Calculated properties

Calculations on a tetragonal LaSF(001)/monoclinic Ba2ZnO3(001) junction with r2SCAN+rVV10 with HSE06 band edges yield a valence-band edge of LaSF above that of Ba2ZnO3 of 0.687 eV and a conduction-band edge of LaSF above that of Ba2ZnO3 of -1.43 eV.

With HSE06, we obtain for Ca2(O2)F2 (C2/m) a theoretical bandgap of 5.85 eV.

With r2SCAN+rVV10 with HSE06 band edges, we obtain for a monoclinic ZrSe3(001)/cubic InSb(110) junction a valence-band edge of ZrSe3 above that of InSb of -0.128 eV and a conduction-band edge of ZrSe3 above that of InSb of 0.730 eV.

Calculations on Fm-3m Cs2SnCl6(111) on Fm-3m Cs2TeCl6(111) with r2SCAN+rVV10 yield a separation work of 0.317 J m⁻², a d_min (film–substrate) of 3.66 Å and an interface dipole potential of -0.0535 eV.

With r2SCAN+rVV10, we obtain for cubic Mo(100)/cubic CsH(100) (remark: this method failed a lab check: work of separation) a separation work of 1.18 J m⁻².

With G₀W₀@r2SCAN (with r2SCAN's spin-orbit coupling added), we obtain for BaSnSi3O9 (P-6c2) a theoretical direct QP gap (G₀W₀+SOC) of 7.36 eV and a theoretical G₀W₀+SOC gap difference E_g(direct) − E_g(fundamental) of 0.23 eV.

Calculations on the Al0.5625Ga0.4375As0.9375P0.0625/AlAs0.875P0.125 heterojunction, pseudomorphic on GaAs(001) with HSE06 + SOC yield a conduction-band edge of AlAs0.875P0.125 above that of Al0.5625Ga0.4375As0.9375P0.0625 of -0.264 eV, a valence-band edge of Al0.5625Ga0.4375As0.9375P0.0625 above that of AlAs0.875P0.125 of 0.281 eV, a theoretical band gap of Al0.5625Ga0.4375As0.9375P0.0625 of 1.96 eV and a theoretical band gap of AlAs0.875P0.125 of 1.97 eV.

Calculations on an a-Al0.5B0.5O0.91N0.39/GaN gate stack with r2SCAN with hybrid band edges (remark: a learned potential made the glass; this method failed a lab check: barrier for electrons) yield a CBO (Al0.5B0.5O0.91N0.39 relative to GaN) of 3.33 eV.